Calculated properties

At the DFT (r2SCAN) level, CaAu2Si2 (space group I4/mmm) shows a r2SCAN plasma frequency of 5.70 eV, a r2SCAN resistivity of a square wire of width 8 nm at 300 K of 25.7 μΩ cm, a phonon-limited resistivity at 77 K from the Ziman formula (r2SCAN) of 2.39 μΩ cm, a Drude momentum relaxation time at T = 300 K calculated with r²SCAN of 11.3 fs, a temperature coefficient of the phonon-limited resistivity at 300 K in r2SCAN of 0.363 % per K and a ρ_max/ρ_min over crystal directions in r2SCAN of 1.55.

At the DFT (r2SCAN) level, SrZn5 (space group Pnma) shows a r2SCAN plasma frequency of 3.81 eV, a r2SCAN resistivity of a square wire of width 8 nm at 300 K of 56.0 μΩ cm, a phonon-limited resistivity at 77 K from the Ziman formula (r2SCAN) of 6.92 μΩ cm, a Drude momentum relaxation time at T = 300 K calculated with r²SCAN of 9.1 fs, a temperature coefficient of the phonon-limited resistivity at 300 K in r2SCAN of 0.351 % per K and a ρ_max/ρ_min over crystal directions in r2SCAN of 1.13.

At the DFT (r2SCAN) level, HfPtAl (space group P-62m) shows a r2SCAN plasma frequency of 3.54 eV, a r2SCAN resistivity of a square wire of width 8 nm at 300 K of 39.2 μΩ cm, a phonon-limited resistivity at 77 K from the Ziman formula (r2SCAN) of 12.01 μΩ cm, a Drude momentum relaxation time at T = 300 K calculated with r²SCAN of 6.2 fs, a temperature coefficient of resistivity (TCR) due to electron-phonon scattering at 300 K of 0.353 % per K and a ρ_max/ρ_min over crystal directions in r2SCAN of 3.42.

According to DFT (r2SCAN), LaNi2In2 (space group C2/m) has a r2SCAN plasma frequency of 4.03 eV, a r2SCAN resistivity of a square wire of width 8 nm at 300 K of 34.3 μΩ cm, a phonon-limited resistivity at 77 K from the Ziman formula (r2SCAN) of 4.98 μΩ cm, a Drude momentum relaxation time at T = 300 K calculated with r²SCAN of 11.7 fs, a temperature coefficient of the phonon-limited resistivity at 300 K in r2SCAN of 0.349 % per K and a ρ_max/ρ_min over crystal directions in r2SCAN of 1.42.

At the DFT (r2SCAN) level, Hf2CuSi4 (space group Cmcm) shows a r2SCAN plasma frequency of 3.57 eV, a r2SCAN resistivity of a square wire of width 8 nm at 300 K of 36.9 μΩ cm, a phonon-limited resistivity at 77 K from the Ziman formula (r2SCAN) of 2.57 μΩ cm, a Drude momentum relaxation time at T = 300 K calculated with r²SCAN of 15.8 fs, a temperature coefficient of the phonon-limited resistivity at 300 K in r2SCAN of 0.400 % per K and a ρ_max/ρ_min over crystal directions in r2SCAN of 3.94.

At the DFT (r2SCAN) level, Hf2Zn (space group I4/mmm) shows a r2SCAN plasma frequency of 4.33 eV, a r2SCAN resistivity of a square wire of width 8 nm at 300 K of 37.8 μΩ cm, a phonon-limited resistivity at 77 K from the Ziman formula (r2SCAN) of 5.84 μΩ cm, a Drude momentum relaxation time at T = 300 K calculated with r²SCAN of 8.4 fs, a temperature coefficient of the phonon-limited resistivity at 300 K in r2SCAN of 0.350 % per K and a ρ_max/ρ_min over crystal directions in r2SCAN of 1.82.

According to DFT (r2SCAN), Zr4C3N (space group R-3m) has a r2SCAN plasma frequency of 4.37 eV, a r2SCAN resistivity of a square wire of width 8 nm at 300 K of 33.7 μΩ cm, a phonon-limited resistivity at 77 K from the Ziman formula (r2SCAN) of 0.81 μΩ cm, a Drude momentum relaxation time at T = 300 K calculated with r²SCAN of 18.2 fs, a temperature coefficient of the phonon-limited resistivity at 300 K in r2SCAN of 0.500 % per K and a ρ_max/ρ_min over crystal directions in r2SCAN of 1.97.